* hydrogenated a-SiCN containing 21 atom % H (Si46N32C26H28 supercell), one triplet O2 molecule, at the bottleneck of one simulation cell, in a ring of 9 Si, 4 C and 5 N atoms, centered 1.37 Å from the nearest atom of the unperturbed glass, shortest contact O–H 1.74 Å: r2SCAN on r2SCAN+rVV10 geometries (remark: not checked against measurements; the glass is a bond-switching model; the search can miss sites where the gas takes an electron or reacts; for the intact gas, which may also react with the glass; another electronic state may be lower) barrier to permeation (highest point of the easiest path through the glass, relative to the free gas) 2.06 eV, barrier to diffusion (highest point of the easiest path through the glass, relative to the lowest site) 1.85 eV
* aqueous conversion of [Mn(SO4)(H2O)5] (octahedral, sextet, ligand bound by 1 sulfuryl O) to [Mn(SO4)(H2O)4] (trigonal bipyramidal, sextet, ligand bound by 1 sulfuryl O), balanced by liquid water; ligand, in any protonation state: sulfate: ωB97M-V/SMD//B3LYP-D4 with no outer waters (remark: not checked against measurements) standard Gibbs energy change at 25 °C 17.5 kJ/mol
* gas-phase reaction HfF3(OH) → HfF2(OH) + F: PBE0-D3(BJ) (remark: not checked against measurements) bond dissociation enthalpy at 298 K 649.0 kJ/mol, reaction entropy at 298 K and 1 bar 144 J/(mol K)
* a-In–Ga–Zn–O with cation ratio In:Ga:Zn = 1:1:4, O atom (of a hydroxyl; neighbours Zn at 2.01 Å (which has 4 O), Zn at 2.12 Å (4 O), In at 2.14 Å (5 O); H at 1.011 Å; 1.01 Å from the defect) at interstitial H (charge +1; as a hydroxyl; nearest metals Zn at 2.3 Å, Zn at 2.4 Å, Zn at 2.4 Å, In at 2.5 Å and Zn at 2.6 Å): r2SCAN (remark: not checked against measurements; a learned potential made the glass; includes a lasting rearrangement of the glass; without the cell's charged background, about 0.2 eV higher per unit of positive charge; with the core hole its sign may differ) initial-state O 1s binding-energy shift (relative to its element's mean in the defect-free film) 0.94 eV, initial-state O 1s binding-energy shift (relative to the same atom without the defect) 1.03 eV
* the reaction MoO2F2(g) + 2 H2(g) + 2/3 NH3(g) → Mo(s) + 1/3 N2(g) + 2 H2O(g) + 2 HF(g): ωB97M-V with measured sublimation enthalpies (remark: this method missed its lab check) reaction enthalpy at 298 K -0.79 eV
* amorphous In-Ga-Zn oxide (In:Ga:Zn = 1:2:1), O atom (bonded to 2 In and 1 Ga; 3.80 Å from the defect) at an O vacancy holding one H (charge +1; as H on metal; the missing O was bonded to 1 In and 2 Ga; nearest metals Ga at 1.8 Å, In at 1.9 Å, Ga at 2.2 Å, Ga at 3.6 Å and Ga at 3.7 Å): r2SCAN (remark: not checked against measurements; a learned potential made the glass; includes a lasting rearrangement of the glass; without the cell's charged background, about 0.2 eV higher per unit of positive charge; with the core hole its sign may differ) initial-state O 1s binding-energy shift (relative to its element's mean in the defect-free film) -0.35 eV, initial-state O 1s binding-energy shift (relative to the same atom without the defect) -0.07 eV
* gas-phase reaction Ni(CO)3(CNMe) → Ni(CO)3 + CNMe, CNMe: methyl isocyanide: a collision-limit estimate on PBE0-D3(BJ) (remark: not checked against measurements) log10 of an upper bound on the high-pressure rate constant in s⁻¹ (200 °C) 3.6, log10 of an upper bound on the high-pressure rate constant in s⁻¹ (300 °C) 6.0, log10 of an upper bound on the high-pressure rate constant in s⁻¹ (400 °C) 7.6
* zinc-blende gallium monophosphide, O on the P site (O_P), in the q = +1 charge state: PBEsol distance from O to Ga (the 3 nearest Ga) 2.04 Å, distance from O to Ga (the 4th nearest Ga) 3.07 Å
* aluminium nitride (P63mc), ordered substitutional alloy with Mg occupying 1/8 of the Al sites, wurtzite, charge-neutral Al7MgN8 supercell, space group P3m1, uniaxial tension along [0001], other stress components relaxed: PBEsol (remark: not checked against measurements; earlier instabilities weren't tested) ideal tensile strength (first peak of the true stress) 37.0 GPa, engineering tensile strain at the peak stress 15.6 %, change in the ideal tensile strength from the pure host's -10.0 %
* Pd5ZnP (P4/mmm), geometry optimized at the r²SCAN level: r2SCAN product ρλ of resistivity and mean free path (constant mean free path, along a) 17.5 ×10⁻¹⁶ Ω m², product ρλ of resistivity and mean free path (constant mean free path, along c) 12.2 ×10⁻¹⁶ Ω m², product ρλ of resistivity and mean free path (constant mean free path, from the conductivity's mean over directions) 15.2 ×10⁻¹⁶ Ω m²
* polar orthorhombic (Pca21) Hf0.5Zr0.5O2 with Ge on 6.25% of the cation sites, (111) film at -1% biaxial strain, one quasi-random Hf15Zr15Ge2O64 cell, single domain, axis 1 the long one and 3 along the polarization as counted from fluorite: r2SCAN (remark: not checked against measurements) piezoelectric constant e33 -1.90 C/m², piezoelectric constant e31 -2.59 C/m², piezoelectric constant e32 -1.95 C/m², piezoelectric constant e15 -0.48 C/m², piezoelectric constant e24 0.88 C/m²
* bare W(110), reaction HfCp2Me2 → Hf(C5H5)2Me* + Me* (HfCp2Me2 = bis(cyclopentadienyl)dimethylhafnium) at a full inhibitor layer of butylphosphonic acid (bound by BuPO3H2 → PC4H10O3* + ½ H2; 5.4 per nm²), less one molecule per cell,, 1.48 nm² cell, gas at 10 Pa: transition-state theory on optB88-vdW//r2SCAN+rVV10 (remark: not checked against measurements; from a constrained structure, not a true saddle; its electronic state is in doubt; the final products' energy is unknown; the inhibitors move aside, over an unknown barrier; the reference layer relaxed to a lower form; with estimated vibrations) log10 of the net rate per site in s⁻¹, ignoring competing reactions (150 °C) -67.6, log10 of the net rate per site in s⁻¹, ignoring competing reactions (250 °C) -55.4, log10 of the net rate per site in s⁻¹, ignoring competing reactions (350 °C) -47.1
* a-In–Ga–Zn–O with cation ratio In:Ga:Zn = 10:1:1, O atom (bonded to 5 In; to 4 In without the defect; 3.86 Å from the defect) at interstitial H (charge +1; as a hydroxyl; nearest metals Ga at 2.4 Å, In at 2.6 Å, In at 2.9 Å, In at 3.1 Å and In at 3.3 Å): r2SCAN (remark: such values missed their lab check; a learned potential made the glass; includes a lasting rearrangement of the glass; the sign means little, as η is near 1) quadrupole coupling C_Q of ¹⁷O -1.38 MHz, field-gradient asymmetry η 0.92
* C6H6 adsorbate on Ir(111): r2SCAN+rVV10//rev-vdW-DF2 (remark: the same calculation in rev-vdW-DF2 missed its lab check) adsorption energy (negative if bound) -2.73 eV, formation energy (against CH4(g) and H2(g)) 4.54 eV
* (101)-oriented α-cristobalite SiO2 with a single-silanol surface concentration of 4.9 × 10¹⁴ cm⁻², N atom (in C4H12NO3Si; bonded to 2 C and Si; accepting an H bond from O) of the adsorbed product of the step O-SiMe2(NMe2)* + O3 → O-SiMe(NMe2)(CH2-OOOH)* (earlier: SiMe2(NMe2)2 binds at O-H and loses NMe2 as HNMe2), θ = 0.61 nm⁻²: HSE06 ΔSCF on r2SCAN+rVV10 geometries (remark: not checked against measurements; the product may have lower forms) core-level N 1s binding-energy shift (relative to N bonded to 2 C and Si in gaseous SiMe2(NMe2)2) 0.88 eV
* SiC (F-43m), Al on Si's site at the intrinsic stacking fault on (111), charge -1: r2SCAN (VASP) Bader charge of Al (on the site nearest the fault plane) 2.3 e, shortest Al-C distance (on the site nearest the fault plane) 1.976 Å, displacement of Al off its site (on the site nearest the fault plane) 0.01 Å, Bader charge of Al (far from the fault) 2.3 e, shortest Al-C distance (far from the fault) 1.972 Å, displacement of Al off its site (far from the fault) 0.00 Å